Zn₃SeTe₂ (P3m1, #156) by LDA (remark: doubtful) -> mean clamped-ion dielectric constant 9.525
InHg₂AgY₄ (R3̄m, #166), [0001], [112̄0] shear strain component = +1.12% by r²SCAN -> electronic density of states near the Fermi level (within about 0.2 eV) 0.745 states/eV per atom, E_strained − E_unstrained 0.296 meV atom⁻¹, shearing stress 0.311 GPa
zinc-blende InSb (F-43m), +3% biaxial strain in the (001) plane by r²SCAN -> E_strained − E_unstrained 11.03 meV atom⁻¹, mean in-plane stress σ∥ (positive = tensile) 1.647 GPa
Ti₃C₂Si MAX phase, +0.8% isotropic strain within the (0001) plane by GGA-PBEsol -> lattice parameter a 3.068 Å, lattice constant c 17.50 Å, ρ_calc 4.556 g/cm³, average nearest-neighbor distance 2.198 Å, shortest Ti–neighbor distance in the first coordination shell 2.082 Å, longest Ti–X distance (X = first-shell neighbor) 2.177 Å [experiment: unstrained Ti3C2Si (P63/mmc): density = 4.52 g/cm³ (theoretical (X-ray) density); unstrained Ti3C2Si (hexagonal, P63/mmc): a = 3.062 Å]